First-principles data

gaseous MoO2Cl2(py)⁻, doublet, anion of: dichlorodioxo(pyridine)molybdenum; ωB97X-D3(BJ); ZPVE 2.721 eV
gaseous AsHCl2⁺, doublet, cation of: dichloroarsine; ωB97X-D3(BJ); ZPVE 0.294 eV
gaseous InH(OMe), name: hydrido(methoxo)indium; ωB97X-D3(BJ); ZPVE 1.248 eV; lowest harmonic vibrational wavenumber 38 cm-1; highest harmonic frequency ω_max 3076 cm-1
gaseous CdBr2⁻, doublet, anion of: cadmium dibromide; ωB97X-D3(BJ); ZPVE 0.026 eV
gaseous SnHI⁺, doublet, cation of: hydridoiodotin; ωB97X-D3(BJ); ZPVE 0.152 eV
gaseous BF3(SMe2)⁺, doublet, in loosely held pieces, cation of: (dimethyl sulfide)trifluoroboron; ωB97X-D3(BJ); ZPVE 2.403 eV
gaseous ZrCpMe2⁻, singlet, anion of: (cyclopentadienyl)dimethylzirconium; ωB97X-D3(BJ) (remark: a ground state's spin is unsure); ZPVE 4.047 eV
gaseous ReO2, name: rhenium dioxide; ωB97X-D3(BJ); ZPVE 0.144 eV
gaseous SiCl3(OH), name: trichloro(hydroxy)silane; ωB97X-D3(BJ); ZPVE 0.542 eV; lowest harmonic vibrational wavenumber 126 cm-1; highest harmonic frequency ω_max 3916 cm-1
gaseous Si(vinyl)Cl3, name: trichloro(vinyl)silane; ωB97X-D3(BJ); ZPVE 1.333 eV
gaseous Ti(SiMe3)Cl3, name: trichloro(trimethylsilyl)titanium; ωB97X-D3(BJ); ZPVE 3.172 eV
gaseous InMeCl⁺, singlet, cation of: chloro(methyl)indium; ωB97X-D3(BJ); ZPVE 1.023 eV; lowest harmonic vibrational wavenumber 111 cm-1; highest harmonic frequency ω_max 3202 cm-1
gaseous Se(OMe)2, name: dimethoxoselenium; ωB97X-D3(BJ); ZPVE 2.312 eV
gaseous MnI2⁻, quintet, anion of: manganese diiodide; ωB97X-D3(BJ); ZPVE 0.034 eV
gaseous InMeI2, name: diiodo(methyl)indium; ωB97X-D3(BJ); ZPVE 1.010 eV; highest harmonic frequency ω_max 3189 cm-1
gaseous Mg(NMe2)2⁻, doublet, anion of: bis(dimethylamido)magnesium; ωB97X-D3(BJ); ZPVE 4.368 eV
gaseous HfF4(thf)⁺, doublet, in loosely held pieces, cation of: tetrafluoro(tetrahydrofuran)hafnium; ωB97X-D3(BJ); ZPVE 3.350 eV
gaseous SnCl(OMe)⁻, doublet, anion of: chloro(methoxo)tin; ωB97X-D3(BJ); ZPVE 1.129 eV; lowest harmonic vibrational wavenumber 81 cm-1; highest harmonic frequency ω_max 3020 cm-1
gaseous Mn(MeCp)(CO)2, name: dicarbonyl(methylcyclopentadienyl)manganese; ωB97X-D3(BJ) (remark: a ground state's spin is unsure); ZPVE 3.526 eV
gaseous CF3NF2⁻, doublet, much stretched, anion of: pentafluoromethylamine; ωB97X-D3(BJ); ZPVE 0.567 eV; lowest harmonic vibrational wavenumber 106 cm-1; highest harmonic frequency ω_max 1262 cm-1
gaseous SiMe(NH2)2⁻, singlet, anion of: diamido(methyl)silicon; ωB97X-D3(BJ); ZPVE 2.375 eV
gaseous PtBr3, name: platinum tribromide; ωB97X-D3(BJ); ZPVE 0.065 eV
gaseous Ti(SiH3)4, name: tetrakis(silyl)titanium; ωB97X-D3(BJ); ZPVE 2.568 eV
gaseous Sn(SiMe3)Cl3⁻, doublet, anion of: trichloro(trimethylsilyl)tin; ωB97X-D3(BJ); ZPVE 3.112 eV